Computed values

crystal	space group	system	method	remark	result
amorphous In-Ga-Zn-O (In:Ga:Zn = 1:3:2)	-	O atom (bonded to 3 Ga; 2.56 Å from the defect) at interstitial H (charge -1; as H on metal; nearest metals Ga at 1.5 Å, Zn at 2.6 Å, Ga at 3.0 Å, Ga at 3.0 Å and Ga at 3.1 Å)	HSE06 on r2SCAN geometries	such values missed their lab check; a learned potential made the glass; usually not the lowest form at this charge	oxygen-17 quadrupolar coupling C_Q 5.16 MHz
AlN(10-10) surface with each top-layer Al capped by one OH and each top-layer N by one H	-	band of the N-H stretch of weakly hydrogen-bonded NH bonded to three Al (6 modes per cell), in-plane cell area of 0.9 nm²	r2SCAN+rVV10	-	mean length of the bonds involved in the stretch 1.028 Å; k∥ (Cartesian, interatomic, along the bond) 36.8 eV/Å²; HB length (H...O) 2.23 Å
ZnSe	-	interstitial Mg, chemical potentials referenced to the elemental phases	r2SCAN with HSE06 band edges	a lower state may be missing; not checked against measurements	defect formation energy E^f for a mid-gap Fermi level 0.31 eV; equilibrium charge state for a mid-gap Fermi level 2 e
rhombohedral Ti3Ni4	R-3, #148	cell and coordinates from the r²SCAN meta-GGA	PBEsol + Boltzmann transport with a constant mean free path	not checked against measurements	orbital contribution to the transverse MR ratio (3-axis avg., B·λ = 100 T·nm) 2.8 %; orbital contribution to the transverse MR ratio (3-axis avg., B·λ = 1000 T·nm) 60 %; longitudinal orbital MR ratio [ρ(B) − ρ(0)]/ρ(0) at Bℓ = 100 T nm, three-axis mean 1.6 %; longitudinal orbital MR ratio [ρ(B) − ρ(0)]/ρ(0) at Bℓ = 1000 T nm, three-axis mean 29 %
Te-doped polar orthorhombic HfO2 (Pca2₁) with Te on 6.25% of cation sites	-	zero external stress, one Hf30Te2O64 SQS supercell, one domain, index 1 for the long axis and 3 for the polar axis, pointing along P relative to fluorite	r2SCAN	not checked against measurements	d33 -0.8 pm/V; d31 -4.3 pm/V; d32 -1.3 pm/V; d15 -3.4 pm/V; d24 6.4 pm/V; thin-film piezoelectric coefficient d33,f along c, substrate-clamped -2.42 pm/V
monoclinic HfO2(-111) with hydroxyl coverages of 2.3 OH/nm² (terminal) and 2.3 OH/nm² (bridging)	-	reaction O-H* + Ti(OiPr)4 → O-Ti(OiPr)3* + iPrOH (first ligand exchange), A = 1.31 nm² per surface cell	HSE06-D3(BJ)//r2SCAN+rVV10	r2SCAN+rVV10 missed its lab check on barriers	activation energy with respect to the adsorbed reactant 0.76 eV; transition state energy with respect to the isolated reactants -2.73 eV; reverse barrier from the adsorbed products 0.14 eV
amorphous indium-zinc oxide (1:1 In:Zn)	-	O atom (bonded to 2 In and 1 Zn; 3.44 Å from the defect) at interstitial H (charge +1; as a hydroxyl; nearest metals In at 2.6 Å, In at 2.6 Å, In at 2.7 Å, In at 2.8 Å and In at 2.8 Å)	HSE06 on r2SCAN geometries	such values missed their lab check; a learned potential made the glass; includes a lasting rearrangement of the glass	oxygen-17 quadrupolar coupling C_Q 5.51 MHz
free-standing HfO2 slab (parent phase: polar orthorhombic Pca21, orientation: (001), cation layers: 6)	-	polar c axis, 1×2 cell, 2 OH⁻ on the P+ face and 2 H⁺ on the P− face, 2 Al_Hf + 1 V_O per 52 Å² cell, Al in the outermost cation layer of the P− face	r2SCAN+rVV10	not checked against measurements; sensitive to the arrangement of H	vacuum-level step change ΔΔE_vac (doped minus undoped, positive minus negative side of the polarisation) -0.29 eV
isolated system of one neutral arsenic atom and one neutral barium atom	-	spin treatment: unrestricted, state: lowest found	scalar-relativistic r2SCAN	-	net number of unpaired spins at a separation of 1.3 Å 1; net number of unpaired spins at a separation of 1.4 Å 1; net number of unpaired spins at a separation of 1.5 Å 1; net number of unpaired spins at a separation of 1.6 Å 1; net number of unpaired spins at a separation of 1.8 Å 1; net number of unpaired spins at a separation of 2 Å 1
dissociation of Al(CH3CH(CH2)CH3)2(Me-amd)* into Al(CH3CH(CH2)CH3)2* and Me-amd* on Al/Rh-terminated RhAl(110)	-	Me-amd: N,N'-dimethylacetamidinate	rev-vdW-DF2	this method missed its lab check	forward barrier Ea,fwd, referenced to the adsorbed reactant 0.18 eV; transition-state energy referenced to the vapour-phase reactant -1.84 eV
bare Ge(100), with buckled dimers (p(2×2))	-	surface Ge atom (bonded to 3 Ge, and to Cl of the adsorbate; 0.5 Å below the adsorbate-free surface's top heavy atom) beside reacted SiCl4 (split into Cl3Si (on Ge) and Cl (on Ge)), coverage 0.78 per nm²	r2SCAN ΔSCF on r2SCAN+rVV10 geometries	its lab check passed, but had no case like this; a 3p hole stands in for the 3d one; other products may be lower	binding energy Eb of the germanium 3d5/2 level with respect to the vacuum level of the surface without adsorbates (calibrated to one measured line) 34.29 eV; XPS chemical shift of Ge 3d5/2 from the substrate component 0.49 eV; Ge 3d5/2 initial-state shift vs. the substrate line 0.28 eV; Ge 3d5/2 final-state shift vs. the substrate line 0.21 eV
wurtzite ZnO	P63mc	Cu on Zn's site next to N on O's site, charge +2, spin 1, about Cs symmetry, nucleus: Zn with 4 O at 1.92 to 2.11 Å, 2.72 Å from the atom with the most spin, mean of 2 alike	HSE06	the isotropic part lacks core polarization	principal component of A(⁶⁷Zn) with the smallest absolute value 1.45 MHz; principal component of A(⁶⁷Zn) with the second-largest absolute value 2.06 MHz; ⁶⁷Zn A-tensor principal value (largest by magnitude) 3.65 MHz